With r2SCAN shifted to the HSE06 gap, we obtain for KZnBr3·2H2O [#14] a n∞ of 1.67, an electronic dielectric constant of 2.79, a n at 589 nm of 1.70, an optical birefringence (λ → ∞) of 0.047, an optical anisotropy Δn (589 nm) of 0.053 and an Abbe number of 37. With r2SCAN+rVV10 shifted to the HSE06 gap, we obtain for Rb3ScS3 [#12] a n∞ of 1.86, an electronic dielectric constant of 3.46, a n at 589 nm of 1.93, an optical birefringence (λ → ∞) of 0.075, an optical anisotropy Δn (589 nm) of 0.088 and an Abbe number of 18. With r2SCAN shifted to the HSE06 gap, we obtain for Na14Mg2O9 [#147] a n∞ of 1.62, an electronic dielectric constant of 2.62, a n at 589 nm of 1.66, an optical birefringence (λ → ∞) of 0.007, an optical anisotropy Δn (589 nm) of 0.008 and an Abbe number of 17. Calculations on TaClF8 [#54] with r2SCAN+rVV10 shifted to the HSE06 gap yield a n∞ of 1.58, an electronic dielectric constant of 2.49, a n at 589 nm of 1.60, an optical birefringence (λ → ∞) of 0.089, an optical anisotropy Δn (589 nm) of 0.094 and an Abbe number of 48. Calculations on Sr2Bi3V3O14 [P-1] with r2SCAN shifted to the HSE06 gap yield a n∞ of 2.11, an electronic dielectric constant of 4.44, a n at 589 nm of 2.17, an optical birefringence (λ → ∞) of 0.037, an optical anisotropy Δn (589 nm) of 0.041 and an Abbe number of 23. Calculations on vacancy-ordered double perovskite rubidium hexachlorotitanate with r2SCAN+rVV10 shifted to the HSE06 gap yield a n∞ of 1.88, an electronic dielectric constant of 3.54, a n at 589 nm of 1.96, an Abbe number of 14, a direct absorption onset at α = 1 μm⁻¹ of 3.61 eV and a theoretical energy difference ΔE (absorption onset minus band gap) of 0.15 eV. Calculations on TlHgIF2 [#11] with r2SCAN+rVV10 shifted to the HSE06 gap yield a n∞ of 2.15, an electronic dielectric constant of 4.61, a n at 589 nm of 2.30, an optical birefringence (λ → ∞) of 0.272, an optical anisotropy Δn (589 nm) of 0.359 and a direct absorption onset at α = 1 μm⁻¹ of 2.61 eV. Calculations on ordered In0.25Ga0.75Se [#186] with r2SCAN+rVV10 shifted to the HSE06 gap yield a n∞ of 2.70, an electronic dielectric constant of 7.32, a n at 589 nm of 2.93, an optical birefringence (λ → ∞) of 0.019, an optical anisotropy Δn (589 nm) of 0.037 and a direct absorption onset at α = 1 μm⁻¹ of 1.74 eV. Calculations on C6H4AgNO2 [#14] with r2SCAN+rVV10 shifted to the HSE06 gap yield a n∞ of 1.89, an electronic dielectric constant of 3.58, a n at 589 nm of 1.96, an optical birefringence (λ → ∞) of 0.355, an optical anisotropy Δn (589 nm) of 0.391 and an Abbe number of 18. Calculations on Cs2UI4Cl2 [#12] with r2SCAN+U shifted to the HSE06 gap yield a n∞ of 1.87, an electronic dielectric constant of 3.49, a n at 589 nm of 1.93, an optical birefringence (λ → ∞) of 0.089, an optical anisotropy Δn (589 nm) of 0.121 and a direct absorption onset at α = 1 μm⁻¹ of 2.77 eV. With r2SCAN shifted to the HSE06 gap, we obtain for CaY2S4 [#63] a n∞ of 2.35, an electronic dielectric constant of 5.52, a n at 589 nm of 2.48, an optical birefringence (λ → ∞) of 0.047, an optical anisotropy Δn (589 nm) of 0.069 and a direct absorption onset at α = 1 μm⁻¹ of 2.94 eV. Calculations on Rb3Pm3ThSe8 [#166] with r2SCAN+rVV10 shifted to the HSE06 gap yield a n∞ of 2.26, an electronic dielectric constant of 5.12, a n at 589 nm of 2.42, an optical birefringence (λ → ∞) of 0.161, an optical anisotropy Δn (589 nm) of 0.223 and a direct absorption onset at α = 1 μm⁻¹ of 3.13 eV. Calculations on Cs3Nd2ErSe6 [#12] with r2SCAN+rVV10 shifted to the HSE06 gap yield a n∞ of 2.29, an electronic dielectric constant of 5.23, a n at 589 nm of 2.44, an optical birefringence (λ → ∞) of 0.085, an optical anisotropy Δn (589 nm) of 0.121 and an Abbe number of 9.9. With r2SCAN+U shifted to the HSE06 gap, we obtain for BaNiF6 (barium hexafluoronickelate(IV)) [#166] a n∞ of 1.72, an electronic dielectric constant of 2.97, a n at 589 nm of 1.77, an optical birefringence (λ → ∞) of 0.030, an optical anisotropy Δn (589 nm) of 0.032 and an Abbe number of 23. With r2SCAN+U shifted to the HSE06 gap, we obtain for YMn3(BO3)4 [#146] a n∞ of 2.00, an electronic dielectric constant of 4.00, a n at 589 nm of 2.11, an optical birefringence (λ → ∞) of 0.082, an optical anisotropy Δn (589 nm) of 0.066 and a direct absorption onset at α = 1 μm⁻¹ of 2.74 eV. With r2SCAN shifted to the HSE06 gap, we obtain for CsTlCeF6 [#149] a n∞ of 1.53, an electronic dielectric constant of 2.35, a n at 589 nm of 1.56, an optical birefringence (λ → ∞) of 0.044, an optical anisotropy Δn (589 nm) of 0.051 and an Abbe number of 32.